Task: estimate the r²SCAN result for Si on the Al site in Ag5Al in Pmmn (1 out of 4).
Answer: mean distance from the doped site to its 12 nearest neighbours 2.868 Å and change in volume per atom -0.058 %

Task: estimate the LDA result for a neutral S monovacancy (next to 1 Mg and 3 Zn) in Mg3Zn3S2Te4 in Cm (36-atom cell, μi = μi(pure element)) (remark: doubtful: it includes the strain energy of another functional's geometry).
Answer: formation energy 3.79 eV

Task: estimate the MACE-MPA-0 (machine-learned potential) result for Hf2FeCo4Ni2 in C2.
Answer: volume 13.0 Å³/atom

Task: estimate the LDA result for TaNbCl6Br2 in C2.
Answer: calculated band gap 0.98 eV

Task: estimate the r²SCAN result for a (100)-oriented surface of Ca3HfZr2N6 in C2/m (21.1 Å slab).
Answer: electron affinity 2.56 eV

Task: estimate the r²SCAN result for a neutral Hg monovacancy in Hg2NiTeO6 in R-3 (40-atom cell, μi = μi(pure element)) (remark: not the ground state).
Answer: formation energy 3.20 eV

Q: What does HSE06 give for a (110)-oriented surface of SrAg2GeS4 in Pmn21 (10.6 Å slab)?
A: The surface energy is 0.23 J/m2.

Task: estimate the PBEsol result for Y4Pt4GaSn in P4/m.
Answer: formation energy -1.08 eV/atom